Simulation summary

We ran r2SCAN meta-GGA on ZrNiZn4 in #63 and found that its magnetic moment is 0.0 μB per atom.
We ran r2SCAN+rVV10 on LiTcO4·3H2O in #186 and found that its incompressibility is 29 GPa.